At the SevenNet-l3i5 (machine-learned potential) level, CdPb2SnTe4 [P2/m] shows a minimum optical phonon frequency ω_min at the Γ point (imaginary modes negative) of 26.40 cm-1.